Simulation summary

At the PBEsol level, Cs3CoH6(1 1 0) surface (Fm-3m) (12.4 Å film) shows an electron affinity χ of 1.36 eV. According to HSE06, WPt3(0 0 1) surface (Pmmn) (9.7 Å film) (remark: doubtful: it includes the strain energy of another functional's geometry) has a surface energy γ of 2.06 J/m^2. At the HISS level, a thin (110)-oriented layer of RhCo (about 9 Å thick ({100} on the underlying cubic axes)) shows a density of electronic states g(E) within roughly 0.2 eV on either side of the Fermi level of 0.264 states/eV per atom, a spin polarization P close to the Fermi level of -44.35 % and a max. atomic spin moment m_s of 2.479 Bohr magnetons. At the r²SCAN+SOC level, Hf2ZrTiN2(0 1 0) surface (Amm2) (11.2 Å film) (remark: doubtful: it includes the strain energy of another functional's geometry) shows a surface energy γ of 2.44 J/m^2.